Formula, Symmetry, Theory, Result
ZrRuIrIn, "I-4m2, #119", HSE06, volume per atom 17 Å³ per atom
NbTi3CN3, "P3m1, #156", PET-OMat-S (machine-learned potential), lowest optical-branch frequency at the BZ center (negative for an imaginary mode) 101.0 cm⁻¹